Simulation summary

optPBE-vdW run on TiTeSe2S2 (P-1), +3.6% biaxial strain in the (100) plane, other dimensions held finished: energy relative to the unstrained cell = 13.78 meV/atom, mean in-plane stress, positive in tension = 2.388 GPa
hybrid DFT (HSE06) run on Ba2AlNbO6 (Fm-3m) finished: theoretical band gap = 4.46 eV
hybrid DFT (HSE06) run on tetragonal Hf-Ti-Hg compound HfTiHg (P4/nmm), with the lattice vectors of HfTiAg finished: lowest optical phonon at the zone centre (negative if imaginary) = 73.40 cm⁻¹
DFT (r2SCAN) run on Pb2Zn3S3Se2 (R3m) finished: mean electron mass = 0.86 m_e
DFT (r2SCAN) run on monoclinic La6As2SbBiP2 (C2/m) finished: density of states within about 0.4 eV of the Fermi level = 0.107 states/eV per atom, highest zone-centre vibration of the computed cell = 227.9 cm⁻¹, energy of mixing from La6As2SbBi3 and La6As2SbP3 in the C2/m structure = 37.02 meV/atom
PET-MAD-S 1.6 (machine-learned potential) run on trigonal Sr2GeN2F2 (P-3m1) (remark: without LO-TO splitting) finished: top optical phonon = 1030 cm-1
PET-MAD-S 1.6+D3(BJ) (machine-learned potential) run on rhombohedral Zn7S2Se3Te2 (R3m) finished: volume = 23.0 Å³/atom
DFT-PBEsol run on orthorhombic Mo-Zn compound MoZn5 (Cmmm) (remark: without LO-TO splitting) finished: top optical phonon = 239 cm-1